Crystal & Space group & System & Method & Remark & Result \\
\hline
reaction Ir(MeCp)(chd)* → Ir(chd)* + (MeCp)* on Ir(211) precovered with 7.7 O per nm² & - & 1.82 nm² cell, chd: 1,3-cyclohexadiene & rev-vdW-DF2 & this method missed its lab check on clean surfaces' barriers; an adsorbate's ring lies on the surface, and has nearly left its metal; an adsorbed state may be short-lived & barrier height from the adsorbed reactant to the transition state 0.00 eV \\
gaseous CoFCl(tmeda)⁻ & - & in loosely held pieces, anion of: chlorofluoro(tetramethylethylenediamine)cobalt & ωB97M-V//ωB97X-D3(BJ) & - & GS spin multiplicity 3 \\
C (carbon) & Fd$\bar{3}$m & hydrogen–germanium complex (H$_\text{i}$–Ge$_\text{C}$), spin state with total moment 1 μB for defect charge 0 and 0 μB for defect charge -1, metastable form of the defect at charge 0 & DD-r2SCAN & the pair isn't bound at some charges; such barriers missed their lab check, and real ones can be far lower & electron capture barrier E$_b$ (classical, CCD, initial charge state q = 0) 1.85 eV \\
(NH$_2$ + H)/Si(100)-(2×1) at one pair per dimer with all NH$_2$ along the same edge of the row & - & reaction N-H* + AlCl3 → N-AlCl2* + HCl (first ligand exchange), periodic cell with a 1.18 nm² cross section & r2SCAN+rVV10 & the saddle may be that of another motion & zero-point vibrational energy (ZPVE) correction to the barrier from the adsorbed state -0.12 eV; ΔZPE‡ relative to the separated reactants -0.04 eV \\